Simulation summary

Compound  Symmetry  System  Functional  Remark  Result
reaction HfH(cyclo[CCHCHCHCH])* → Hf(cyclo[CCHCHCHCH])* + H* on Hf/N-terminated HfN(100)  -  -  r2SCAN+rVV10//rev-vdW-DF2  this method puts whole depositions too far uphill  reaction energy for separately adsorbed reactants and products 0.85 eV
Mg and Hf co-doped wurtzite Al$_{0.75}$Sc$_{0.25}$N (4.17% and 4.17% of cation sites, respectively)  -  stress-free, one quasi-random Al32Sc12Hf2Mg2N48 cell  HSE06 on r2SCAN+rVV10 geometries  this method missed its lab check  computed band gap E$_{g}$ (counting any defect levels) 4.3 eV
(101) face of α-cristobalite (SiO$_{2}$) bearing 4.9 single silanols (≡Si–OH) per square nanometre  -  reaction O-H* + Al(OiPr)3 → O-Al(OiPr)2* + iPrOH (first ligand exchange), 1.63 nm² cell  r2SCAN+rVV10  -  ε$_{HOMO}$ of the product slab relative to the vacuum level after removal of any volatile product -6.69 eV; lowest unoccupied eigenvalue of the final-state slab (E$_{vac}$ = 0, any gas-phase product removed) -1.33 eV; μ$_{after}$ − μ$_{before}$ for the surface in this step (per cell, outward component, without any gaseous product) 0.29 e Å
the gas-phase ligand exchange HfH(CH3O)3 + AlH3 → HfH2(CH3O)2 + AlH2(CH3O)  -  -  ωB97X-D3(BJ)  -  length of the new hafnium–hydrogen bond in the first reaction product 1.87 Å; Mayer bond index for the Hf-H bond formed in the first product 0.95; Hirshfeld partial charge on the Hf atom of the first product 0.74 e; r_Al–O (new bond in product 2) 1.69 Å; Mayer bond order between the newly bonded Al and O atoms in the second product 1.17; Hirshfeld partial charge q(Al) in the second product 0.56 e
loss of one H atom from adsorbed CH$_{2}$CCH to the surface, forming CH$_{2}$CC* and H*, on Al-terminated Ni$_{2}$Al$_{3}$(10$\bar{1}$1)  -  -  RPBE//rev-vdW-DF2  not checked against measurements  reaction energy for separately adsorbed reactants and products 0.54 eV
HfSiO4  I41/amd  B on Si's site next to N on O's site, charge -1, spin 1/2, about Cs symmetry, nucleus: B with 3 O at 1.50 to 1.51 Å and 1 N at 1.55 Å, part of the defect, 1.55 Å from the atom with the most spin  DFT-HSE06  -  ¹¹B quadrupolar coupling constant C$_{Q}$ -0.60 MHz; η$_{Q}$ 0.36; N↑ − N↓ in the atom's Voronoi cell 0.000 electrons; spin-up minus spin-down s occupation in the atom's PAW sphere -0.005 electrons; p-projected spin magnetization within the atom's PAW sphere -0.013 electrons
Pb-doped InGaZnO$_{4}$ (R3m, 25% of In sites substituted, 3.1×10²¹ cm⁻³)  -  crystal with Ga and Zn in separate layers, periodic array of neutral dopants, at the undoped r2SCAN lattice, no spin-orbit coupling  TASK on r2SCAN geometries  not checked against measurements; its carriers are neither clearly free nor bound  computed mean energy of the majority-spin in-gap impurity band above the valence band maximum 1.78 eV; computed low-energy edge of the spin-majority impurity band (IB) in the forbidden gap, measured from the VB top 1.04 eV; computed height of the majority-spin in-gap dopant band top above the VB edge 2.03 eV; occupancy of the majority-spin in-gap impurity band 81 %; fraction of the majority-spin in-gap impurity band localized on Pb 37 %; in-gap IB weight on the NN atoms of Pb (majority spin, ↑) 54 %
gaseous InH3  -  name: indium trihydride  binary-encounter-Bethe (BEB) theory on G0W0 levels//ωB97X-D3(BJ)  not checked against measurements  total EI cross section (100 eV) 5.58 Å²; total EI cross section (200 eV) 4.52 Å²; total EI cross section (500 eV) 2.78 Å²; total EI cross section (1000 eV) 1.73 Å²
4H-SiC  P63mc  interstitial Ir, 4H polytype, charge +2, spin 1/2, about Cs symmetry, nucleus: Si with 4 C at 1.76 to 2.04 Å and 1 Ir at 2.18 Å, 2.18 Å from the atom with the most spin  r2SCAN on HSE06 geometries  this charge is never the stable one; sensitive to the k-mesh  N↑ − N↓ in the atom's Voronoi cell 0.033 electrons
Ni2Si  Pnma  Na migration by the vacancy mechanism, on Ni's site, paired with a vacancy of Ni, axes b < a < c  DFT-r2SCAN  not checked against measurements  binding energy of the solute–vacancy pair (positive values mean binding) 0.33 eV
wurtzite BeO  P63mc  vacancy of O, net spin 0 μB at charge +2 and 1 μB at charge +1  DD-r2SCAN  such barriers missed their lab check, and real ones can be far lower  E$_{b}$ (Marcus), electron capture, q = +2 2.34 eV; classical barrier to hole trapping by the defect in charge state +1, from configuration-coordinate curves 1.27 eV; non-radiative hole-capture barrier by Marcus theory, starting from charge state +1 1.17 eV
zinc-blende GaAs  F-43m  interstitial Ti, charge +1, spin 3/2, about Td symmetry, nucleus: As with 4 Ga at 2.46 to 2.53 Å and 1 Ti at 2.85 Å, 2.85 Å from the atom with the most spin, mean of 6 alike  DFT-HSE06  the isotropic part lacks core polarization; in a test radical the isotropic part was over 25% off the all-electron value  ⁷⁵As isotropic hyperfine coupling constant a$_{iso}$ -3.30 MHz; ⁷⁵As dipolar hyperfine coupling A$_{dip}$ (A∥ = A$_{iso}$ + 2A_dip) 8.59 MHz